Calculated properties

compound & system & theory & remark & ECN of O & mean O bond length [Å] \\
\hline
t-Hf$_{0.5}$Zr$_{0.5}$O$_{2}$:Lu (P42/nmc) with 18.8% Lu on the cation sublattice and 4.69% charge-compensating V_O on the O sublattice & fully relaxed Hf$_{13}$Zr$_{13}$Lu$_{6}$O$_{61}$ supercell, one special quasi-random structure & r2SCAN+rVV10 & nearer to cubic than to tetragonal & 3.6 & 2.169 \\
P21/c monoclinic phase of Hf$_{0.5}$Zr$_{0.5}$O$_{2}$ with Mg dopants at 3.12% of cation sites and charge-neutralizing O vacancies at 1.56% of sites & Zr$_{16}$Hf$_{15}$MgO$_{63}$ SQS supercell, one configuration, matched to the polar phase's (001) plane at -2% biaxial strain, own lowest-energy orientation & r2SCAN+rVV10 & - & 3.4 & 2.112 \\
tetragonal polymorph of Hf$_{0.5}$Zr$_{0.5}$O$_{2}$ (P42/nmc) with tellurium replacing 3.12% of the host cations & fully relaxed Zr$_{16}$Hf$_{15}$TeO$_{64}$ supercell, one special quasi-random structure & r2SCAN+rVV10 & - & 3.3 & 2.142 \\
tetragonal polymorph of Hf$_{0.5}$Zr$_{0.5}$O$_{2}$ (P42/nmc) with tin replacing 12.5% of the host cations & fully relaxed Hf$_{14}$Zr$_{14}$Sn$_{4}$O$_{64}$ supercell, one special quasi-random structure & r2SCAN+rVV10 & - & 3.1 & 2.125 \\
wurtzite Al$_{0.83}$Sc$_{0.17}$N with oxygen substituted on 12.5% of anion sites and a compensating cation-vacancy concentration of 4.17% of cation sites & fully relaxed Al$_{38}$Sc$_{8}$N$_{42}$O$_{6}$ supercell, one special quasi-random structure & r2SCAN+rVV10 & - & 2.8 & 1.835 \\
polar orthorhombic (Pca21) ZrO2 with Lu on 12.5% of the cation sites and Nb on 12.5% of the cation sites & stress-free, one quasi-random Zr24Lu4Nb4O64 cell & r2SCAN+rVV10 & - & 3.3 & 2.133 \\
Sc-Ta co-doped Pbcn ZrO$_{2}$ (12.5 cat.% Sc, 12.5 cat.% Ta) & fully relaxed Zr$_{24}$Sc$_{4}$Ta$_{4}$O$_{64}$ supercell, one special quasi-random structure & r2SCAN+rVV10 & - & 2.8 & 2.075 \\
antipolar orthorhombic (Pbca) ZrO2 with La on 6.25% of the cation sites, Si on 3.12% of the cation sites and compensating vacancies on 1.56% of the O sites & stress-free, one quasi-random Zr29La2SiO63 cell & r2SCAN+rVV10 & - & 3.2 & 2.118 \\
polar orthorhombic (Pca21) ZrO2 with Y on 6.25% of the cation sites and Ta on 6.25% of the cation sites & clamped to the polar phase's (001) plane at -2% biaxial strain, in its own lowest orientation, one quasi-random Zr28Y2Ta2O64 cell & r2SCAN+rVV10 & - & 3.3 & 2.139 \\
P21/c monoclinic phase of Hf$_{0.5}$Zr$_{0.5}$O$_{2}$ with Mn dopants at 6.25% of cation sites and charge-neutralizing O vacancies at 3.12% of sites & fully relaxed Hf$_{15}$Zr$_{15}$Mn$_{2}$O$_{62}$ supercell, one special quasi-random structure & r2SCAN+rVV10 & - & 3.4 & 2.130 \\
antipolar orthorhombic (Pbca) ZrO2 with Gd on 6.25% of the cation sites, Ce on 3.12% of the cation sites and compensating vacancies on 1.56% of the O sites & stress-free, one quasi-random Zr29Gd2CeO63 cell & r2SCAN+rVV10 & - & 3.4 & 2.154 \\
monoclinic (P21/c) Hf0.5Zr0.5O2 with Nd on 18.8% of the cation sites and compensating vacancies on 4.69% of the O sites & stress-free, one quasi-random Hf13Zr13Nd6O61 cell & r2SCAN+rVV10 & a more distorted form of the stress-free monoclinic phase is lower & 3.2 & 2.151 \\